Calculated properties

RbNiO6I (space group P312) (at 6 GPa) was studied in PBEsol+DMFT, where its max. long-lived d moment (PM state) equals 0.039 Bohr magnetons and its instantaneous d-shell moment (maximum over sites) equals 1.170 Bohr magnetons.